First-principles data

CaGe2O3 (#62); HSE06+D3; ΔE_f: -1.9 eV atom⁻¹
ErCdGa (#189); r²SCAN; volume: 21 Å^3/atom
La2MnZrO6 (P21/c); Boltzmann equation in r²SCAN+U; κ_C/(κ_P + κ_C) at T = 300 K (r2SCAN+U phonon BTE): 17.00 %; mean relative phonon linewidth at 300 K (r2SCAN+U): 3.7 %
cubic InAs (#216); Meep, on r²SCAN+rVV10 with the gap of HSE06; polarization extinction ratio (PER) of the wire grid at 193 nm: 19.4 dB; 193 nm transmittance as a wire-grid polarizer: 35 %
Sr3AlP3 (#64); Boltzmann equation in r²SCAN+rVV10; relative coherence contribution to the lattice thermal conductivity at 300 K (BTE, r2SCAN): 9.11 %; max/min LTC anisotropy at 300 K (DFT-r2SCAN + BTE): 1.21; minimum over directions of the lattice thermal conductivity κ_l at 300 K from r2SCAN Boltzmann transport: 2.39 W/(m K); r2SCAN Boltzmann-equation mean phonon linewidth relative to frequency at 300 K: 2.06 %; direction-averaged lattice thermal conductivity κ_L at 300 K from dispersion-corrected r2SCAN: 2.57 W/(m K)
KDySe4 (101) surface (#125); r²SCAN+rVV10; specific surface energy: 0.6 J/m^2
AgCuHgSiS4 (110) surface (#7); r²SCAN+rVV10 (remark: may be polar); specific surface energy: 0.4 J/m^2
ordered In0.25Ga1.75O3 (#2); r²SCANh (remark: without LO-TO splitting); highest-frequency Γ mode without LO–TO splitting: 775 cm⁻¹
HfTi4Bi4 (110) surface (#87); GGA-PBEsol; WF: 4.1 eV
ZrTi3N (#63); r²SCAN; mean imaginary relative permittivity ε″ due to interband transitions in the 800–2500 nm range: 36.1; volume-normalized absorption cross-section of a small spherical particle in water, averaged over λ = 700–1350 nm: 4.33 μm² per μm³; volume-normalized absorption cross-section of a small spherical particle in water, averaged over λ = 400–700 nm: 13.7 μm² per μm³
ZrO2 (#11); r²SCAN; compression modulus: 164 GPa [observed: ZrO2 (ZrO2 type, 7-coordinated, P21/c): bulk modulus = 210 GPa]
Ag3PS4 (#31); r²SCAN; compression modulus: 44 GPa
La5Zn2 (#15), no spin; r²SCAN; ρ: 6.39 g/cc; cohesive energy: 3.41 eV atom⁻¹; density of states at the Fermi energy: 0.95 per eV per atom
Ti3WC4 (01-18) surface (#166); r²SCAN; specific surface energy: 1.6 J/m^2
LiBaSbS3 (#55); Boltzmann equation in r²SCAN; relative coherence contribution to the lattice thermal conductivity at 300 K (BTE, r2SCAN): 15.35 %; r2SCAN Boltzmann-equation mean phonon linewidth relative to frequency at 300 K: 3.24 %
CaZn7O8 (#156); r²SCAN; volume: 12 Å^3/atom